First-principles data

With DFT-r2SCAN, we obtain for BaLu2ZnO5 in I4/mcm, No. 140 a volume of 13.1 Å3/atom. With DFT-PBE, we obtain for Ag2TeSe in P212121 a volume of 25.6 Å3/atom. Calculations on Na2PdP in R3m with DFT-r2SCAN yield a volume of 19.2 Å3/atom. Calculations on MgRhIrH6 in I4mm, No. 107 with DFT-PBEsol yield a volume of 8.6 Å3/atom.